At the BLYP level, the (110) surface of MgAg2TeSe4 in Imma (11.1 Å film) shows a density of states within about 0.2 eV of the Fermi level of 0.444 states/eV per atom.